{"formula": "AuRbTeSe2", "sg": "#15", "xc": "PET-OMat-S+D3(BJ) (machine-learned potential)", "V/N [A^3/atom]": 30.2}
{"formula": "PtTaSe4", "sg": "#10", "case": "external pressure of 1 GPa", "xc": "r2SCAN+D3(BJ)", "V/N [A^3/atom]": 22.1}